Simulation summary

LaCN2Cl [P21/m], -3.6% biaxial strain in the (001) plane by vdW-DF => theoretical band gap 3.34 eV
hexagonal xenon [No. 194] by G0W0+BSE => electron–hole binding energy of the lowest direct excitonic state 1.584 eV, energy of the lowest optically active exciton 7.848 eV, refractive index at 589 nm including excitonic effects 1.492; vs expt.: Xe (fcc, Fm-3m): exciton binding energy 1.02 eV (Wannier series Rydberg from n>1 states; n=1 exciton deviates, exciton series spectra); Xe (solid, Fm-3m): refractive index 1.485 (at 589 nm, 80 K)
Ruddlesden–Popper Cr3Sr4O10, under biaxial strain of -0.8% in the (001) plane by DFT-r2SCAN (remark: not the ground state) => N(E) within ~0.4 eV of E_F 0.456 states/eV per atom, near-E_F spin polarization 99.93 %, largest on-site spin moment 2.060 μB, strain energy E_s -1.039 meV per atom, mean in-plane stress (negative in compression) -0.442 GPa
monoclinic Sn2Ge2SeSTe2 [No. 6] by DFT-HSE06 => theoretical minimum direct band gap 0.616 eV
trigonal AlInBaF6 [No. 149] by DD-r2SCANH => theoretical band gap 6.77 eV
tetragonal AlGa6La [No. 123], uniaxial strain ∥ [110]: +3% by DFT-r2SCAN (remark: doubtful) => strain energy E_s -0.235 meV per atom
trigonal Lu6O6SeS2 [No. 162] by DFT-r2SCAN => theoretical band gap 3.13 eV
rhombohedral TiSc2SbO6 [No. 146] by DFT-PBEsol => heat of formation -2.82 eV atom⁻¹
monoclinic C8H4Cl2N2 [No. 15], 2 GPa by DFT (LDA) => theoretical minimum direct band gap 2.401 eV
ZrSeTe [Cm] by r2SCAN+D3(BJ) => cell volume per atom 28.5 A^3/atom
orthorhombic Pb5Ti3 [No. 47] by PET-OMat-S (machine-learned potential) => lowest optical phonon frequency at Γ (imaginary shown as negative) -33.18 cm⁻¹
AuAlSe2 [R3m] by PBEsol+D3(BJ) => heat of formation -0.23 eV atom⁻¹
tetragonal Sn4NiPd [No. 123], uniaxial strain ∥ [001]: +0.75% by DFT (LDA) => N(E) within ~0.2 eV of E_F 0.430 states/eV per atom
cubic Hg3BeS4 [No. 215] by DFT-PBEsol => incompressibility 68 GPa
monoclinic BiCs2SbO4 [No. 5] by DFT-r2SCAN => m_h* (harmonic average over directions) 3.770 m_0
monoclinic Zn2Si2PSb2As [No. 5] by DFT-PBEsol => CBM effective mass 0.08 m_0